{"compound": "Mo15Si2Sb10", "space_group": "Cm", "system": "mid pair", "method": "PBEsol", "density of states within about 0.4 eV of the Fermi level [states/eV per atom]": 0.572, "interaction energy of the pair (negative for attraction) [eV]": -0.067}
{"compound": "V7Ni", "space_group": "Im-3m", "system": "neutral vanadium-site vacancy (v_{V}) (next to 2 Ni and 6 V), periodic cell with 32 atoms", "method": "r2SCAN", "density of states within about 0.4 eV of the Fermi level [states/eV per atom]": 1.325}
{"compound": "Ta4Pt", "space_group": "I4/m", "system": "neutral Pt vacancy, 25-atom cell", "method": "r2SCAN+rVV10+SOC", "density of states within about 0.4 eV of the Fermi level [states/eV per atom]": 0.763}
{"compound": "Cu5Sn", "space_group": "F-43m", "system": "neutral Cu-site vacancy (VCu) (16-fold site), periodic cell with 24 atoms", "method": "r2SCAN", "density of states within about 0.4 eV of the Fermi level [states/eV per atom]": 0.392}
{"compound": "WC-type ZrTe", "system": "Ca atom occupying a Zr lattice site (CaZr), doped with 25% calcium", "method": "r2SCAN", "density of states within about 0.4 eV of the Fermi level [states/eV per atom]": 0.675}
{"compound": "Pt3Pd5", "space_group": "R-3m", "method": "WC", "density of states within about 0.4 eV of the Fermi level [states/eV per atom]": 1.653}
{"compound": "NbB", "space_group": "I4_1/amd", "method": "GAM", "density of states within about 0.4 eV of the Fermi level [states/eV per atom]": 0.266}
{"compound": "211 MAX phase V2AlC", "system": "Ta atom occupying a vanadium lattice site (Ta_{V}), site fraction 1/16", "method": "r2SCAN+SOC", "density of states within about 0.4 eV of the Fermi level [states/eV per atom]": 0.516}
{"compound": "Ti2Ru6C", "space_group": "Fm-3m", "method": "TPSS", "density of states within about 0.4 eV of the Fermi level [states/eV per atom]": 0.976}
{"compound": "Ca2GaAl2", "space_group": "C2/m", "method": "r2SCAN", "density of states within about 0.4 eV of the Fermi level [states/eV per atom]": 0.415}
{"compound": "zeta′-Au5Sn", "system": "vanadium atom occupying a Sn lattice site, site fraction 1/4", "method": "r2SCAN+D3(BJ)-ATM", "density of states within about 0.4 eV of the Fermi level [states/eV per atom]": 0.379, "spin polarisation near the Fermi level [%]": 22.72, "net spin moment of the cell [μB]": 2.602, "largest spin moment on one atom [μB]": 2.470}
{"compound": "HfRhZn2", "space_group": "Cmm2", "method": "HSE06", "density of states within about 0.4 eV of the Fermi level [states/eV per atom]": 0.407}
{"compound": "Cu6MnO8", "space_group": "I4/mmm", "system": "Al substituting for Cu, 1 in 12", "method": "PBEsol", "density of states within about 0.4 eV of the Fermi level [states/eV per atom]": 0.422, "spin polarisation near the Fermi level [%]": 10.68, "net spin moment of the cell [μB]": 5.785}
{"compound": "TiNbCo4Al2", "space_group": "P-4m2", "system": "Ta substituting for Ti, 1 in 4", "method": "OFR2", "density of states within about 0.4 eV of the Fermi level [states/eV per atom]": 0.842}
{"compound": "Ti7CN6", "space_group": "C2/m", "method": "LDA", "density of states within about 0.4 eV of the Fermi level [states/eV per atom]": 0.396}
{"compound": "BaY2S3", "space_group": "P-3m1", "method": "HISS", "density of states within about 0.4 eV of the Fermi level [states/eV per atom]": 0.317}
{"compound": "Hf2Pd9Bi", "space_group": "P4/mmm", "system": "neutral C interstitial, 24-atom cell", "method": "r2SCAN", "density of states within about 0.4 eV of the Fermi level [states/eV per atom]": 0.402}
{"compound": "MgSc3Au2", "space_group": "Pmc2_1", "method": "r2SCAN", "density of states within about 0.4 eV of the Fermi level [states/eV per atom]": 0.626}
{"compound": "V4Ni5", "space_group": "I4/mmm", "method": "PBEsol", "density of states within about 0.4 eV of the Fermi level [states/eV per atom]": 1.174}
{"compound": "Zr4GaGe7", "space_group": "C2", "system": "Zn atom occupying a Ga lattice site (ZnGa), site fraction 1/4", "method": "HSE06", "density of states within about 0.4 eV of the Fermi level [states/eV per atom]": 0.199}
{"compound": "TiNi2ZnAl4", "space_group": "C2/m", "system": "W atom occupying a Ti lattice site (WTi), site fraction 1/4", "method": "HISS", "density of states within about 0.4 eV of the Fermi level [states/eV per atom]": 0.224}
{"compound": "NbMoSi2C4", "space_group": "P3m1", "system": "In atom occupying a Mo lattice site (InMo), site fraction 1/4", "method": "r2SCAN+SOC", "remark": "doubtful: the average over energy may be far from the value at the Fermi level itself, and can even change the other way", "density of states within about 0.4 eV of the Fermi level [states/eV per atom]": 0.403}
{"compound": "NbTi5O12", "space_group": "C2/m", "system": "neutral O-site vacancy (VO) (site 1 of 5), periodic cell with 36 atoms", "method": "optPBE-vdW", "density of states within about 0.4 eV of the Fermi level [states/eV per atom]": 0.467}
{"compound": "PbSnS2", "space_group": "P3m1", "method": "rev-vdW-DF2", "density of states within about 0.4 eV of the Fermi level [states/eV per atom]": 0.044}